We ran r²SCAN on monoclinic BaCa$_4$Te$_5$ [No. 12] and found that its heat of formation is -1.94 eV/atom.
When cubic Au$_2$Sb [No. 225] is calculated with OFR2, the heat of formation is 0.10 eV/atom.
We ran r2SCAN+rVV10 on monoclinic AcCuF$_6$ [No. 12] (remark: doubtful: it includes the strain energy of another functional's geometry) and found that its heat of formation is -3.18 eV/atom.
When orthorhombic MoN$_2$Ta [No. 51] is calculated with GGA-PBEsol, the heat of formation is -0.88 eV/atom.
We ran HSE on CaYAgS3 [C2/m] and found that its heat of formation is -1.76 eV/atom.
When tetragonal CaLaZn [No. 107] is calculated with r2SCAN+SOC, the heat of formation is -0.19 eV/atom.
We ran rVV10 on trigonal HfSe$_2$Te$_2$V [No. 164] and found that its heat of formation is -0.62 eV/atom.
When trigonal AlAuCu [No. 156] is calculated with GGA-PBEsol, the heat of formation is -0.19 eV/atom.
We ran GGA-PBEsol on Be3Zn5S8 [P3m1] and found that its heat of formation is -0.89 eV/atom.
When monoclinic C$_2$CoN$_2$SSe [No. 8] is calculated with optB86b-vdW (remark: doubtful: it includes the strain energy of another functional's geometry), the heat of formation is 0.24 eV/atom.
We ran GGA-PBEsol on MgZn3Zr4Rh4 [I4mm] and found that its heat of formation is -0.51 eV/atom.
When monoclinic Al$_2$InN$_4$Sc [No. 12] is calculated with LDA (remark: doubtful: it includes the strain energy of another functional's geometry), the heat of formation is -1.25 eV/atom.
When monoclinic Ge$_{10}$PbSn [No. 8] is calculated with GGA-PBEsol, the heat of formation is 0.09 eV/atom.
When trigonal Mo$_3$PtRh$_2$ [No. 156] is calculated with r²SCAN, the heat of formation is -0.01 eV/atom.
When monoclinic Al$_2$N$_4$ScY [No. 12] is calculated with r2SCAN+D3(BJ)-ATM, the heat of formation is -1.63 eV/atom.
When monoclinic InPdSr [No. 12] is calculated with SG4 (remark: doubtful: it includes the strain energy of another functional's geometry), the heat of formation is -0.56 eV/atom.
When Ga2SeSTe [Cc] is calculated with GGA-PBEsol, the heat of formation is -0.52 eV/atom.
We ran vdW-DF3-opt2 on trigonal Ag$_2$CaTe$_2$ [No. 164] and found that its heat of formation is -0.67 eV/atom.
We ran HSE on tetragonal Nb$_3$Se$_2$ [No. 139] (remark: doubtful: it includes the strain energy of another functional's geometry) and found that its heat of formation is -0.71 eV/atom.
We ran MACE-MPA-0 (machine-learned potential) on In3AlP3As [Amm2] and found that its heat of formation is -0.31 eV/atom.
We ran LDA on orthorhombic O$_8$SiSn$_2$Zr [No. 35] (remark: doubtful: it includes the strain energy of another functional's geometry) and found that its heat of formation is -2.62 eV/atom.
When SnHf2SiO8 [P2/m] is calculated with LDA (remark: doubtful: it includes the strain energy of another functional's geometry), the heat of formation is -3.13 eV/atom.
When trigonal KS$_2$Sc [No. 164] is calculated with SCAN, the heat of formation is -2.06 eV/atom.
We ran GGA-PBEsol on VRh2Pd [P4/mmm] and found that its heat of formation is -0.30 eV/atom.
We ran MACE-MPA-0 (machine-learned potential) on NbNi5 [Cmmm] and found that its heat of formation is -0.19 eV/atom.
When orthorhombic cobalt monoboride (CoB) [No. 63] is calculated with TPSS, the heat of formation is -0.41 eV/atom.
When TaNb2AsSb2 [Imm2] is calculated with r²SCAN, the heat of formation is -0.31 eV/atom.
We ran MACE-MPA-0 (machine-learned potential) on KRb3Li2Bi2 [Pm] and found that its heat of formation is -0.39 eV/atom.
We ran GGA-PBEsol on monoclinic C$_2$NbTa$_3$ [No. 6] and found that its heat of formation is -0.64 eV/atom.
We ran r²SCAN on Tl4InBr3I2 [C2/m] and found that its heat of formation is -0.92 eV/atom.
We ran TM on monoclinic AsRh$_2$SbSe$_2$ [No. 4] and found that its heat of formation is -0.57 eV/atom.
When Mg2Ni3In [R-3m] is calculated with HSE (remark: doubtful: it includes the strain energy of another functional's geometry), the heat of formation is -0.13 eV/atom.